Computed values

compound	functional	remark	thermochemical threshold at 0 K [eV]
dissociative ionization of gas-phase InF3(C2H4) by electron impact to give InF2(C2H4)⁺ + F + 2e⁻	r2SCAN-D4//ωB97X-D3(BJ)	not checked against measurements	12.40
loss of Br⁻ from MoBr4 on gas-phase electron attachment to leave neutral MoBr3	r2SCAN-D4//ωB97X-D3(BJ)	not checked against measurements	-0.20
the gas-phase dissociative ionization e⁻ + TiCl3(NH2) → TiCl2(NH2)⁺ + Cl + 2 e⁻	B2GP-PLYP-D3(BJ)//ωB97X-D3(BJ)	not checked against measurements	12.04
electron-attachment-induced fragmentation of vapor-phase WO2Br into WO2⁻ and neutral Br	r2SCAN-D4//ωB97X-D3(BJ)	not checked against measurements; includes a large, rough spin-orbit shift	2.26